DFT results

## AlB₂P₃ [P3m1], at 8 GPa
r2SCAN results
remark: without LO-TO splitting
highest-frequency Γ mode without LO–TO splitting: 796 1/cm

## NbCu₂ [Immm], on the lattice of NbPd2
PET-MAD-S 1.6 (machine-learned potential) results
remark: without LO-TO splitting
highest-frequency Γ mode without LO–TO splitting: 179 1/cm

## Ag₂Al₂SSe₃ [C2]
r2SCAN results
remark: without LO-TO splitting
highest-frequency Γ mode without LO–TO splitting: 419 1/cm

## Ga₃BP₄ [R3m]
r2SCAN results
remark: without LO-TO splitting
highest-frequency Γ mode without LO–TO splitting: 724 1/cm